SrMgCu2Ga2 (P-3m1), (11-20) surface plane, 8.5 Å thick by optB88-vdW => work function 3.88 eV
ordered ScSe0.25S0.75 (P6_3/mmc), neutral V_Sc (next to 3 S and 3 Se), 48-site supercell by r2SCAN-L => electronic density of states near the Fermi level (within about 0.4 eV) 0.475 states/eV per atom
Mg2InN (R-3m), (11-20) surface plane, 4.8 Å thick by r2SCAN => electronic density of states near the Fermi level (within about 0.2 eV) 0.303 states/eV per atom
MgMnBi2S4Cl2 (C2/m), neutral V_Cl, 30-site supercell by HSE06 (remark: not the ground state; doubtful: the moment doesn't fit the electron count, so bands are partly filled on this k-mesh) => theoretical maximum bandgap in the neighbourhood of the Fermi energy 1.373 eV, theoretical HOMO-LUMO gap 0.000 eV, total magnetization of the cell 14.25 Bohr magnetons, largest single-site spin moment (m_max) 4.537 Bohr magnetons
Sr2CoCuP2 (P-6m2), (11-20) surface plane, 5.9 Å thick by PBEsol => theoretical band-gap energy 0.00 eV
Li3CuCl4 (R3m), neutral V_Cu, 32 atoms per supercell, pure elements as reference by r2SCAN => formation energy -0.04 eV
L12 MgPt3, (111) surface plane, 4.5 Å thick by r2SCAN+SOC => E_surf 1.66 J m-2
In2Ga5Sb7 (I-4m2), Al substituting for Ga (site 2 of 3), 1 in 10 by r2SCAN => ΔE_sub -0.06 eV
Pt4Pd3Sb (I4/mmm), (100) surface plane, 6.0 Å thick by HSE12s => theoretical band-gap energy 0.00 eV
Ba2Ag3Se2S2 (I4/mmm) by SevenNet-l3i5 (machine-learned potential) => elastic stiffness c44 15.37 GPa, polycrystalline Poisson's ratio ν (Hill average) 0.331, longitudinal sound speed in the polycrystalline material 3.220 km s⁻¹, polycrystalline transverse sound velocity 1.617 km s⁻¹, Debye temperature (elastic) 182.8 K
Ba4Pt4In2SnPbGe8 (I4mm) by rev-vdW-DF2 (remark: doubtful: it includes the strain energy of another functional's geometry) => formation energy per atom -0.57 eV/atom
CaPtAs (P-6m2), (11-20) surface plane, 10.5 Å thick by r2SCAN => work function 4.09 eV
CdCl2-type CdBr2 (R-3m) by r2SCAN+D3(BJ) => theoretical band-gap energy 3.40 eV [expt.: band gap 4.5 eV]
Pt5Cu (C2/m), (110) surface plane, 8.0 Å thick by HSEsol (remark: doubtful: it includes the strain energy of another functional's geometry) => E_surf 2.25 J m-2
Ni3Ag6InSb (Cm) by PBEsol => theoretical band-gap energy 0.00 eV
SrAgO2 (C2/m) by r2SCAN => formation energy per atom -1.65 eV/atom
AuAsTe (C2/m) by TM => electronic density of states near the Fermi level (within about 0.2 eV) 0.275 states/eV per atom
Ti3Nb13 (Amm2), Sn substituting for Nb (site 3 of 7), 1 in 26 by HSE06 (remark: doubtful: the cells may differ in a second way, such as a distortion that only some of them made, so their differences needn't come from the stated change) => ΔE_sub -1.08 eV
Fe15Co (Pm-3m), neutral He_i, 32-site supercell by r2SCAN => maximum atomic displacement in the host lattice 0.184 Å
Mn2Zn5, (001) film, about 10 Å thick ({11-23} on the underlying hexagonal axes), with Ni for the outermost Mn by HSE06 => theoretical band-gap energy 0.00 eV
Mg2Pt6B (Fm-3m), Ag_Mg, substitution level 1/8 by r2SCAN => ΔE_sub 2.59 eV
V5GaAl2 (I4/mmm), (100) surface plane, 3.7 Å thick by LDA (remark: doubtful: it includes the strain energy of another functional's geometry) => E_surf 2.28 J m-2
BaMgBiF (P4/nmm), (100) surface, 9.3 Å film by r2SCAN+D3(BJ)-ATM => E_surf 0.72 J m-2
Mn3Fe3PtCo (P4mm) by PBEsol (remark: doubtful) => theoretical band-gap energy 0.00 eV